First-principles data

FeNiPt2 [P4/mmm]
functional: LAK
N(E) within ~0.2 eV of EF: 0.508 states/eV per atom
average vF: 4.479 10⁵ m/s
spin polarization near the Fermi level: -45.02 %
highest spin magnetic moment among all atomic sites: 3.529 μB

AlGaNSb [P3m1]
functional: DFT-PBE
N(E) within ~0.2 eV of EF: 0.353 states/eV per atom

CuGa4Ru [Pmmm], +0.75% biaxial strain in the (001) plane
functional: PBE+rVV10L
N(E) within ~0.2 eV of EF: 0.357 states/eV per atom

antiperovskite BInSc3
functional: DFT-PBE
N(E) within ~0.2 eV of EF: 0.937 states/eV per atom

FeB-type manganese monoboride [Pnma], at 4.5 GPa
functional: DFT-PBEsol
N(E) within ~0.2 eV of EF: 0.598 states/eV per atom
spin polarization near the Fermi level: 32.43 %
highest spin magnetic moment among all atomic sites: 1.699 μB

BCOs [P6_3mc]
functional: DFT-PBEsol
N(E) within ~0.2 eV of EF: 0.489 states/eV per atom

Pb2CdSeTe2 [I4mm]
functional: r2SCAN+rVV10
remark: doubtful
N(E) within ~0.2 eV of EF: 0.037 states/eV per atom

SSeTi [P3m1]
functional: DFT-PBEsol
N(E) within ~0.2 eV of EF: 0.264 states/eV per atom
average vF: 3.799 10⁵ m/s

Ge2PbSi7 [R3m]
functional: LAK
N(E) within ~0.2 eV of EF: 0.065 states/eV per atom

Al2CoIr [Fm-3m], +2% uniaxial strain along [111]
functional: DFT (LDA)
N(E) within ~0.2 eV of EF: 0.403 states/eV per atom
average vF: 3.574 10⁵ m/s

ordered Si0.5Ge0.5 [I-4m2]
functional: DFT (r2SCAN)
N(E) within ~0.2 eV of EF: 0.339 states/eV per atom
average vF: 13.70 10⁵ m/s

Bi2Te [P4/nmm]
functional: SCAN
N(E) within ~0.2 eV of EF: 0.582 states/eV per atom

AuGe2SbTe5 [P3m1]
functional: rev-vdW-DF2
N(E) within ~0.2 eV of EF: 0.652 states/eV per atom

MoTi [R-3m], at 3 GPa
functional: DFT-PBE
N(E) within ~0.2 eV of EF: 1.241 states/eV per atom
average vF: 4.168 10⁵ m/s

CoPt2Ni [P3m1], -1.5% biaxial strain in the (0001) plane
functional: DFT-PBEsol
N(E) within ~0.2 eV of EF: 1.165 states/eV per atom
average vF: 3.271 10⁵ m/s
spin polarization near the Fermi level: -66.18 %
highest spin magnetic moment among all atomic sites: 1.911 μB
energy difference ΔE with respect to the unstrained lattice: 9.468 meV/atom
⟨σ∥⟩ (tension positive): -8.105 GPa

Ag3Cu3Sn2 [Pmm2]
functional: DFT (LDA)
N(E) within ~0.2 eV of EF: 0.257 states/eV per atom

B2NSb [P3m1]
functional: DFT (LDA)
N(E) within ~0.2 eV of EF: 0.244 states/eV per atom
average vF: 4.237 10⁵ m/s

AlLa2O6Ru [P4/mmm], at 12 GPa
functional: TPSS
N(E) within ~0.2 eV of EF: 0.263 states/eV per atom
spin polarization near the Fermi level: -28.19 %
highest spin magnetic moment among all atomic sites: 0.529 μB

CoFe [R-3m]
functional: DFT (r2SCAN)
N(E) within ~0.2 eV of EF: 0.704 states/eV per atom
average vF: 3.751 10⁵ m/s
spin polarization near the Fermi level: -65.29 %
highest spin magnetic moment among all atomic sites: 3.036 μB
lab value: Fe0.5Co0.5 (alloy): ordered moment = 2.9 μB (for Fe, neutron diffraction)

Ge6O [P-31m], at 10 GPa
functional: DFT (r2SCAN)
remark: doubtful: the k-mesh, or the interpolation on it, may be too coarse
N(E) within ~0.2 eV of EF: 0.417 states/eV per atom

Ge3PdPt3Si [Pm]
functional: DFT (r2SCAN)
N(E) within ~0.2 eV of EF: 0.263 states/eV per atom

C5NbV2W2 [R-3m], at 10 GPa
functional: DFT-PBEsol
N(E) within ~0.2 eV of EF: 0.426 states/eV per atom

ordered PtNiGa1.5Al1.5 [Pm], -1.5% biaxial strain in the (001) plane
functional: RPBE
N(E) within ~0.2 eV of EF: 0.234 states/eV per atom
energy difference ΔE with respect to the unstrained lattice: 5.446 meV/atom
⟨σ∥⟩ (tension positive): -3.849 GPa

PbSiSn2 [R3m]
functional: DFT-PBEsol
N(E) within ~0.2 eV of EF: 0.117 states/eV per atom